Calculated properties

Calculations on tetragonal ordered ZnTe₀.₅Se₀.₅ (P4̄m2) ((100)-plane biaxial strain: -0.5%) with PET-MAD-S 1.6 (machine-learned potential) yield an energy relative to the unstrained cell of 0.450 meV/atom and a mean in-plane stress, positive in tension of -0.547 GPa.
With PET-OMAD-S (machine-learned potential), we obtain for tetragonal BaBiO₂Br (I4mm) ([110] axis strained uniaxially by +2%) an energy relative to the unstrained cell of 2.700 meV/atom and a uniaxial stress, positive in tension of 1.930 GPa.
With LAK, we obtain for hexagonal Pt₃In₂ (P6₃/mmc) ([0001] axis strained uniaxially by -0.75%) an energy relative to the unstrained cell of 0.448 meV/atom and a uniaxial stress, positive in tension of -0.600 GPa.
Calculations on PbCdS2O6 (Pm) (+3% uniaxial strain along [001]) with LDA yield an energy relative to the unstrained cell of 1.827 meV/atom and a uniaxial stress, positive in tension of 1.488 GPa.
With PBEsol, we obtain for pyrochlore La2Ti2O7 (Fd-3m) (+3% biaxial strain in the (110) plane) an energy relative to the unstrained cell of 22.43 meV/atom and a mean in-plane stress, positive in tension of 9.326 GPa.
Calculations on monoclinic ordered Mg₀.₂Zn₀.₈O (Cm) ((100)-plane biaxial strain: -2%) with rigid-ion Morse (force field) yield an energy relative to the unstrained cell of 5.063 meV/atom and a mean in-plane stress, positive in tension of -3.416 GPa.
With MACE-MPA-0 (machine-learned potential), we obtain for CuCrTiS4 (Imma) (-0.5% biaxial strain in the (100) plane) an energy relative to the unstrained cell of 0.457 meV/atom and a mean in-plane stress, positive in tension of -0.826 GPa.
With PBEsol, we obtain for tetragonal PbSiGe₂ (P4̄m2) ([110] axis strained uniaxially by +0.5%) an energy relative to the unstrained cell of 0.130 meV/atom and a uniaxial stress, positive in tension of 0.307 GPa.
Calculations on orthorhombic Ba₃ZrTi₂O₉ (Pmm2) ([001] axis strained uniaxially by -1%) with r2SCAN yield an energy relative to the unstrained cell of 0.824 meV/atom and a uniaxial stress, positive in tension of -1.683 GPa.
With PET-OMat-S (machine-learned potential), we obtain for orthorhombic Si₃Ge₂Sn (Imm2) ((001)-plane biaxial strain: -0.5%) an energy relative to the unstrained cell of 0.409 meV/atom and a mean in-plane stress, positive in tension of -0.554 GPa.
Calculations on monoclinic MgZn₂O₃ (C2/m) ((001)-plane biaxial strain: -1.5%) with MACE-MPA-0 (machine-learned potential) yield an energy relative to the unstrained cell of 4.805 meV/atom and a mean in-plane stress, positive in tension of -5.219 GPa.
Calculations on monoclinic LiCoF₄ (P2₁/c) ([010] axis strained uniaxially by -2%) with SevenNet-l3i5 (machine-learned potential) yield an energy relative to the unstrained cell of 0.440 meV/atom and a uniaxial stress, positive in tension of -0.633 GPa.
Calculations on tetragonal Nd₂SbO₂ (I4/mmm) (under biaxial strain of +2% in the (110) plane, other dimensions fixed) with PBE (remark: doubtful: the reference from which the result counts may be unsound) yield an energy relative to the unstrained cell of -47.10 meV/atom.
With LDA, we obtain for orthorhombic ordered CsNbI₁.₅Br₁.₅ (Amm2) ((001)-plane biaxial strain: -1%) an energy relative to the unstrained cell of 0.895 meV/atom and a mean in-plane stress, positive in tension of -0.455 GPa.
With PET-OMAD-S (machine-learned potential), we obtain for orthorhombic HfTa₂C₃ (Immm) ((001)-plane biaxial strain: -1.5%) an energy relative to the unstrained cell of 8.874 meV/atom and a mean in-plane stress, positive in tension of -8.581 GPa.
Calculations on trigonal Ag₅HgSbO₆ (P3̄1c) ((112̄0)-plane biaxial strain: -1.2%) with MACE-MPA-0 (machine-learned potential) yield an energy relative to the unstrained cell of 1.584 meV/atom and a mean in-plane stress, positive in tension of -1.380 GPa.